First-principles data

formula  space group  method  remark  mean electron mass [m_e]
VH4O2BrCl  Cm  DFT-r2SCAN  not the ground state; doubtful  1.32
Na3BiS4  I-42m  mBEEF  -  0.82
Ba2CdGa2O6  C2/m  HISS  -  0.38
AgMgAsS4  I-4  DFT-PBEsol  -  0.26
ordered BaSn0.5Ge0.5O3  P21  DFT-PBEsol  -  0.43
ordered In0.5Al0.5S  Cc  DFT-PBEsol  -  0.31
Mg3Hg3S4Se2  P3m1  DFT-HSE06  -  0.13
Ba3Sr3As4P2  P-62m  DFT-r2SCAN  -  0.29